compound  symmetry  system  method  E_strain [meV per atom]  axial stress under uniaxial loading (tensile positive) [GPa]
tetragonal ordered Mg0.5Zn0.5Te  P-4m2  +1.2% uniaxial strain along [001]  r2SCAN  0.445  0.419